First-principles data

Crystal; Space group; Theory; Modulus of elasticity in shear [GPa]; Elastic modulus [GPa]
Ca4V3O7; R-3m; r2SCAN+U; 96; 236